{"compound": "Pb4GeS2Se3", "space_group": "R-3m", "method": "MS-PBEl", "remark": "doubtful: it includes the strain energy of another functional's geometry", "E_form [eV/atom]": -0.39}
{"compound": "C8H18N2S4", "space_group": "C2/m", "method": "rVV10", "E_form [eV/atom]": -0.16}
{"compound": "SrScS2", "space_group": "R-3m", "method": "r²SCAN", "E_form [eV/atom]": -2.24}
{"compound": "Y4P3Bi", "space_group": "Cmmm", "method": "PET-OMat-S (machine-learned potential)", "E_form [eV/atom]": -1.40}
{"compound": "Ru2NiSn", "space_group": "P4/mmm", "method": "LAK", "remark": "doubtful: it includes the strain energy of another functional's geometry", "E_form [eV/atom]": 0.13}
{"compound": "TiCr5Ga2", "space_group": "P-4m2", "method": "HSE", "remark": "doubtful: it includes the strain energy of another functional's geometry", "E_form [eV/atom]": 0.63}
{"compound": "Hf3Zr3RhSb2", "space_group": "P-62m", "method": "MS0", "E_form [eV/atom]": -0.74}
{"compound": "AgInSb", "space_group": "I4mm", "method": "GGA-PBEsol", "E_form [eV/atom]": 0.09}